{"formula": "reaction MoO2(acac)2* → MoO2(CH3C(O)CHC(CH2)O)(acac)* + H* on Mo(321) precovered with 5.4 CH3 per nm²", "case": "1.67 nm² cell, acac: acetylacetonate", "xc": "rev-vdW-DF2", "remark": "this method missed its lab check on clean surfaces' barriers; a stray imaginary mode, so a lower structure may lie near; the layer rearranges into a higher form than its reference, and a lower one may exist; the search may have missed a lower arrangement of the layer", "apparent activation barrier, referenced to the gas-phase reactant [eV]": -4.19}